crystal  space group  method  V/N [Å³ per atom]
ThFe2Si2  I4/mmm  r²SCAN+rVV10  15.9